When Ba3Al4 [#71] is calculated with PET-MAD-S 1.6 (machine-learned potential) (remark: without LO-TO splitting), the top optical phonon is 284 cm⁻¹.
When the Cd_Ca defect (site 2 of 3) in SrCa6Mg2 [#123] (1/24 substitution) is calculated with r²SCAN, the density of states within about 0.4 eV of the Fermi level is 0.998 states/eV per atom.
When TiCoSi4(11-20) surface [#166] (film thickness 3.6 Å) is calculated with LDA, the work function is 4.72 eV.
When the Sn_Mg defect (next to 10 Mg and 2 Ni) in Mg5Ni [#189] (1/30 substitution) is calculated with GGA-PBEsol (remark: doubtful), the substitution energy is -0.68 eV.
When Br substituting for O (site 3 of 3) in thortveitite (Sc2Si2O7) [C2/m] (1 in 21) is calculated with GW (G0W0@r²SCAN), the computed widest gap near the Fermi level is 5.326 eV and the computed gap between filled and empty levels is 1.567 eV.
When Cs5AgBr4(110) surface [#139] (film thickness 3.6 Å) is calculated with HSE, the computed smallest direct gap is 2.675 eV.
We ran PBEsol+U+SOC on the As_O defect (2-fold site) in Ba5Cr5O14 [#164] (1/14 substitution) (remark: not the ground state) and found that its net spin moment of the cell is 11 μB, its largest spin moment on one atom is 2.885 μB and its largest orbital moment on one atom, in size is 0.048 μB.
When AgCuNiSn [#11] is calculated with vdW-DF2 (remark: doubtful: it includes the strain energy of another functional's geometry), the energy of formation is 0.22 eV per atom.